Calculated properties

Q: What does r2SCAN, from the Fermi surface give for ThPtAl [P-62m, No. 189]?
A: The mean free-carrier plasma frequency ω_pl is 2.72 eV.

Task: estimate the r2SCAN+rVV10, from the Fermi surface result for NdRu2Ir2B4 [P42].
Answer: mean free-carrier plasma frequency ω_pl 2.24 eV

Q: What does r2SCAN, from the Fermi surface give for CsTi2Cu2As3 [P-4m2, No. 115]?
A: The mean free-carrier plasma frequency ω_pl is 1.99 eV.

Q: What does r2SCAN+D4, from the Fermi surface give for TiTaSe4 [P2/m, No. 10]?
A: The mean free-carrier plasma frequency ω_pl is 3.42 eV.

Q: What does r2SCAN, from the Fermi surface give for Lu3Y2Ge3 [P6_3/mcm, No. 193]?
A: The mean free-carrier plasma frequency ω_pl is 1.73 eV.

Task: estimate the r2SCAN, from the Fermi surface result for Cu3Au-type MnNi3.
Answer: mean free-carrier plasma frequency ω_pl 5.90 eV

Q: What does r2SCAN+rVV10, from the Fermi surface give for WReTe2 [Cm, No. 8]?
A: The mean free-carrier plasma frequency ω_pl is 1.74 eV.

Q: What does r2SCAN, from the Fermi surface give for TiPtCu [I4mm, No. 107]?
A: The mean free-carrier plasma frequency ω_pl is 3.78 eV.